## Hf₆Rh₇Al₁₆ [No. 225]
r2SCAN results
volume per atom: 15.7 Å3/atom

## GaAl2VO6 [R3]
r²SCAN+U results
volume per atom: 9.2 Å3/atom

## V₂O₃F₃ [No. 1]
r²SCAN+U results
shortest V–O distance: 1.62 Å
shortest V–F distance: 1.85 Å

## MgIn₃Bi [No. 2]
r²SCAN+rVV10 results
formation energy: -0.02 eV atom⁻¹

## Sc₆PS₂ [No. 12]
r2SCAN results
net spin moment: 0.00 μB per atom

## PmGdV₂O₈ [No. 119]
r2SCAN results
volume per atom: 14.0 Å3/atom

## K₂SnAsH [No. 11]
r²SCAN+rVV10 results
shortest Sn–H distance: 1.85 Å
shortest K–H distance: 2.61 Å
shortest Sn–As distance: 2.69 Å

## Sc₆PtAu₅ [No. 71]
r2SCAN results
L*: 66
CIELAB a*: 17
CIELAB b* (+ yellow, − blue): 16
CIE 1976 a,b chroma: 24